- C (space group Fd-3m), interstitial F, neutral, 1 unpaired electron, 1e20 defects/cm³: PBEsol (partly with r2SCAN force constants) + T-matrix and Boltzmann transport (remark: the same calculation in r2SCAN missed its lab check; leaves out scattering by the defect's spin or reorientation; from a small supercell, whose images affect the defect strongly; rough, as an atom is too loosely held to be harmonic) κ_ph at room temperature for a 20 nm phonon-boundary scattering length 67.8 W/mK, κ_ph at room temperature for a 100 nm phonon-boundary scattering length 205 W/mK, κ_ph at room temperature for a 1000 nm phonon-boundary scattering length 485 W/mK
- α-GaN, Ge–P defect pair (Ge_Ga–P_N), charge +1, atom: Ge with 3 N at 1.88 Å and 1 P at 2.18 Å, part of the defect: HSE06 ΔSCF on r2SCAN geometries (remark: such values missed their lab check) Ge 2p core-level shift with respect to Ge_Ga in the +1 charge state -0.31 eV
- atomic N adsorbed on fluorinated monoclinic ZrO2(-111), with 18.0 F per nm², at an adsorbate coverage of 0.75 per square nanometre: rev-vdW-DF2//r2SCAN+rVV10 (remark: not checked against measurements; distant slab atoms move, so it may depend on the cell's size; the surface is metastable, as it has a lower form; a bond of the surface opens) adsorption energy, negative when adsorption is favourable -1.17 eV, adsorption energy relative to ½ N2 3.98 eV
- Ge:As (Fd-3m, [As] = 3.4×10²⁰ cm⁻³, 0.781% of Ge sites), neutral dopants arranged periodically, fixed undoped r2SCAN cell, without spin-orbit interaction, E_c evaluated at L: LAK on r2SCAN geometries (remark: the same calculation in HSE06 missed its lab check) theoretical E_g(doped) − E_g(undoped), taken between host-like band edges -0.025 eV